Ag5Al7 in Pm, monoclinic, neutral Al vacancy defect (VAl) (site 1 of 5), 24-site supercell, μ_Al at the Al-rich limit; DFT (LDA) (remark: doubtful: it includes the strain energy of another functional's geometry); ΔEf: 0.97 eV
LaSc2NO2 in P-3m1, trigonal, neutral La vacancy defect (VLa), 54-site supercell, all Δμ = 0 relative to the elemental phases; DFT-PBEsol; ΔEf: 1.23 eV
Pt9InSn2 in P4/mmm, tetragonal, neutral Sn vacancy defect (VSn), 24-site supercell, all Δμ = 0 relative to the elemental phases; AM05 (remark: doubtful: it includes the strain energy of another functional's geometry); ΔEf: 3.40 eV
MgHfAl2 in P4/mmm, neutral Mg vacancy, 32-atom cell, from the pure elements; DFT-PBEsol (remark: doubtful); ΔEf: 1.30 eV